DFT results

Compound	Space group	System	Functional	Result
NaVWO6	P3	compare: mixture	RPBE against the same mixture	RPBE reaction energy for formation from the competing phases 67 meV atom⁻¹
ZrLa2O5	P2_1/m, monoclinic	-	DFT (PBE)	theoretical smallest valence-to-conduction band separation at the same k-point 4.24 eV
Pb2AgTlF6	P3m1, trigonal	-	DFT (PBEsol)	magnetic moment per atom 0.00 μB per atom
Ga4Au3IrLa2	P4mm, tetragonal	-	DFT (r2SCAN)	density 10.89 g/cm3; atomization energy per atom 4.43 eV atom⁻¹; electronic density of states at the Fermi level N(E_F) 0.57 per eV per atom
caesium hexafluorophosphate	R-3, rhombohedral	-	r2SCAN0	theoretical smallest valence-to-conduction band separation at the same k-point 11.49 eV; density 3.62 g/cm3; decomposition energy ΔE_d (compound minus competing phases) -245 meV atom⁻¹
Pt5C2O2Cl10	P1, triclinic	-	r2SCAN+D4	density 5.22 g/cm3
HgAgRbTe2	P3m1, trigonal	-	HSEsol	density 6.48 g/cm3; decomposition energy ΔE_d (compound minus competing phases) 24 meV atom⁻¹
Mn3Cu2O8	C2/m, monoclinic	-	r2SCAN+U	ΔV/V_0 on Li insertion 5.0 %; V_avg for Li intercalation 2.94 V; avg. E_bind of interstitial Li 2.94 eV atom⁻¹; number of Li atoms inserted per formula unit 1; E_hull of the Li-filled phase (that phase excluded from the hull) 48 meV atom⁻¹
WBI2Cl4	Pmm2, orthorhombic	-	r2SCAN+D4	cell volume per atom 30.6 Å³ per atom
PtSr2H6	Cmce, orthorhombic	-	DFT (r2SCAN)	formation energy per atom -0.67 eV atom⁻¹
SrNiC4N4	C2/m, monoclinic	-	DFT (r2SCAN)	magnetic moment per atom 0.00 μB per atom
WSnO3	P-1, triclinic	-	r2SCAN+rVV10	formation energy per atom -1.80 eV atom⁻¹
Cu2ZrMg	Fm-3m, cubic	-	DFT (PBE)	shear modulus 47.5 GPa; Young's modulus (Y) 123 GPa
ZnNi4Ti	Amm2, orthorhombic	-	DFT (PBE)	cell volume per atom 12.0 Å³ per atom
OsBrF5	P4/n, tetragonal	-	hybrid DFT (HSE06)	bandgap calculated with the HSE06 hybrid functional 0.26 eV
Mn2CoBr6	Pnnm, orthorhombic	-	r2SCAN+U	density 4.55 g/cm3; decomposition energy ΔE_d (compound minus competing phases) 55 meV atom⁻¹